When Cs2GdYS4 (P-3m1, No. 164) is calculated with r²SCAN + SOC, the orbital moments (spins along [0.07 0.13 1], Gd) is 0.018 μB and the orbital moments (spins along a, Gd) is 0.017 μB.
When zinc silicate phase II is calculated with DFT-r2SCAN, the rms displacement along one axis at 0 K (Zn) is 0.042 Å, the rms displacement along one axis at 0 K (Si) is 0.041 Å and the rms displacement along one axis at 0 K (O) is 0.055 Å.
We ran DFT-r2SCAN on Pd2PtAu (R3m, No. 160) and found that its field gradient Vzz (Pt) is -3.73 ×10²¹ V/m², its field gradient's asymmetry (Pt) is 0.00, its field gradient Vzz (Au) is 2.22 ×10²¹ V/m², its field gradient's asymmetry (Au) is 0.00, its quadrupole coupling size (Au) is 29.4 MHz and its highest NQR line (Au) is 14.7 MHz.
When Eu2Si5N8 (Pmn21, No. 31) is calculated with r²SCAN + SOC, the magnetic anisotropy constant is 0.72 MJ/m³, the magnetic anisotropy energy is 0.41 meV per magnetic atom, the magnetic anisotropy field is 2.0 T, the magnetic hardness parameter is 1.06 and the bound on the energy product is 162 kJ/m³.